Simulation summary

## YRhC₂ (yttrium rhodium carbide) [Amm2, orthorhombic]
HSE results
theoretical VBM–CBM gap: 0.00 eV

## TiWP (titanium tungsten phosphide) [Pmmn, orthorhombic]
GGA-PBEsol results
theoretical VBM–CBM gap: 0.00 eV

## Li₂SiSeS₂ [Cc, monoclinic]
r²SCAN+D3(BJ) results
theoretical VBM–CBM gap: 3.65 eV

## Co₃Si (cobalt silicide) [Pm-3m, cubic], -0.75% isotropic strain within the (111) plane
HISS results
theoretical VBM–CBM gap: 0.00 eV
experiment: unstrained Co3Si (phase not stated): band gap 0 eV (metallic, no gap)

## Cu₄Ni₂Sn₃Sb₃ (copper nickel tin antimonide) [R32, rhombohedral]
HISS results
theoretical VBM–CBM gap: 0.00 eV

## BeCu₂SnTe₄ (beryllium copper tin telluride) [I-4, tetragonal]
HISS+SOC results
theoretical VBM–CBM gap: 1.01 eV

## Mo₅W intermetallic [P4/mmm, tetragonal], same cell size and shape as Ta₅W
HISS results
theoretical VBM–CBM gap: 0.00 eV

## LaAuSn intermetallic [P6₃mc, hexagonal], -1% isotropic strain within the (0001) plane
r²SCAN results
theoretical VBM–CBM gap: 0.00 eV

## B2 CoGa, +4.5% [001]/[110] shear strain
HSE results
theoretical VBM–CBM gap: 0.00 eV

## La₄O₄TeS [Cmmm, orthorhombic]
HSE results
theoretical VBM–CBM gap: 3.29 eV

## rocksalt cadmium sulphide [Fm-3m, cubic], +3% isotropic strain within the (111) plane
TM results
theoretical VBM–CBM gap: 0.50 eV
experiment: unstrained CdS (phase not stated): band gap 2.4 eV (bulk macrocrystals)

## MgCd₂ZnSe₄ (magnesium cadmium zinc selenide) [P3m1, trigonal]
r²SCAN results
theoretical VBM–CBM gap: 1.43 eV

## GeSnSSe [R-3m, rhombohedral]
r²SCAN results
theoretical VBM–CBM gap: 0.00 eV

## RuPt intermetallic [P4/mmm, tetragonal], +6.75% [100]/[001] shear strain
HSE results
theoretical VBM–CBM gap: 0.00 eV

## BaSr₂CaPd intermetallic [P4/mmm, tetragonal]
HSE results
theoretical VBM–CBM gap: 0.00 eV

## CuTlSe2 [P-4m2], on the lattice of CuInSe2
ωB97X results
theoretical VBM–CBM gap: 3.60 eV